Calculated properties

Compound  Case  Theory  Shortest interfacial N-Al bond, adsorbate N to substrate Al [Å]  Largest Δr(C–N) upon adsorption [Å]  Largest Δr(C–H) upon adsorption [Å]
HNEtMe adsorbed on bare α-Al2O3(0001)  coverage 0.73 per nm², intact  r²SCAN+rVV10  1.97  0.038  -0.014